{"compound": "SnTe₂", "space_group": "R-3m, #166", "system": "with the lattice vectors of TiTe₂", "method": "r²SCAN+rVV10", "mean density of states in a window of roughly ±0.2 eV centred on E_F [states/eV per atom]": 0.585, "average v_F [10⁵ m/s]": 6.601}
{"compound": "Ca₂Pt₃Ag", "space_group": "R-3m, #166", "system": "with the lattice vectors of Ca₂Pt₃Cu", "method": "r2SCAN", "mean density of states in a window of roughly ±0.2 eV centred on E_F [states/eV per atom]": 0.512, "unscreened plasma energy averaged over polarisation directions [eV]": 4.585, "intraband plasma energy for polarisation parallel to the basal plane [eV]": 4.796, "c-axis Drude plasma frequency [eV]": 4.130, "ρ_0λ averaged over transport directions [10⁻¹⁶ Ω m²]": 13.58, "(ρλ)_ab [10⁻¹⁶ Ω m²]": 12.57}
{"compound": "BaYCa₂Pt", "space_group": "P4/mmm, #123", "method": "PBEsol", "formation energy per atom [eV atom⁻¹]": -0.4}
{"compound": "GeSn2Se6", "space_group": "C2/m", "method": "r²SCAN+rVV10", "formation energy per atom [eV atom⁻¹]": -0.3}
{"compound": "MgHgO₂", "space_group": "R-3m, #166", "system": "external pressure of 4 GPa", "method": "TM", "V/N [Å3/atom]": 13}
{"compound": "Ca₃In₂Al", "space_group": "P4/mmm, #123", "method": "PET-MAD-S 1.6 (machine-learned potential)", "polycrystalline shear modulus in the Voigt-Reuss-Hill approximation [GPa]": 23.00, "modulus of elasticity (Hill average) [GPa]": 56.98, "single-crystal elastic constant C11 [GPa]": 48.65, "single-crystal elastic constant C12 [GPa]": 29.55, "single-crystal elastic constant C13 [GPa]": 30.67, "single-crystal elastic constant C33 [GPa]": 47.78}
{"compound": "Cu₂NiO₂", "space_group": "P-3m1, #164", "method": "RPA@r²SCAN", "formation energy per atom [eV atom⁻¹]": -0.5}
{"compound": "Sc3HfAl2C2", "space_group": "P3m1", "method": "HSE06", "mean density of states in a window of roughly ±0.2 eV centred on E_F [states/eV per atom]": 0.362}